Calculated properties

Calculations on In$_{2}$Te in P-3m1, No. 164 with r²SCAN yield a G of 16 GPa and a tensile modulus of 40 GPa.

Calculations on MnAl2Si in P63/mmc with r²SCAN yield a G of 86 GPa and a tensile modulus of 211 GPa.

With r²SCAN, we obtain for yttrium pyrogermanate in P2$_{1}$/m, No. 11 a G of 53 GPa and a tensile modulus of 135 GPa.

With r²SCAN+rVV10, we obtain for MgNiIr in Imma, No. 74 a G of 79 GPa and a tensile modulus of 207 GPa.